First-principles data

Within HISS, a regular Si-Si bond with added Cl near the interface of SiO2 on Si(001) (model 2) (1.9 Å into the Si from interface 1) (remark: one site in one model; the defect moves or rebonds away from this site; includes a wider rearrangement of the stack; its rebonding leaves an atom further out short of a bond; the same calculation in HSE06 missed its lab check) is found to have a +1/0 trap level above the silicon valence band edge of 0.54 eV.